Simulation summary

SevenNet-l3i5 (machine-learned potential) predicts that a S dopant on a N site (S$_\text{N}$) in Ge$_3$N$_4$ (germanium nitride) [I-43d, No. 220] (1 of 16 replaced) has a ΔE$_{sub}$ of 1.73 eV.
AM05 predicts that a Sn dopant on an In site (Sn$_\text{In}$) (site 2 of 2) in Ga1 In2 Sb3 [P3m1, No. 156] (1 of 8 replaced) (remark: doubtful: it includes the strain energy of another functional's geometry) has a ΔE$_{sub}$ of 0.63 eV.
PBE+D3(BJ) predicts that a Bi dopant on a Sn site (Bi$_\text{Sn}$) in C6 Si5 Sn1 [Cm, No. 8] (1 of 4 replaced) (remark: doubtful: it includes the strain energy of another functional's geometry) has a ΔE$_{sub}$ of 2.85 eV.
PET-OMat-S (machine-learned potential) predicts that a Mo dopant on a Ta site (Mo$_\text{Ta}$) in N3 Nb1 Ta1 V1 [R3, No. 146] (1 of 4 replaced) has a ΔE$_{sub}$ of 1.38 eV.